{"compound": "NiSi₂", "space_group": "Fm3̄m", "method": "PBEsol + defect scattering theory", "remark": "not checked against measurements; this defect holds the excess only above a site fraction of about 7e-06 at 400 °C; the real crystal may never be dilute in its defects", "residual resistivity per at.% of excess Ni (dilute limit, with Ni on Si's site as the compensating defect) [μΩ cm]": 12.0}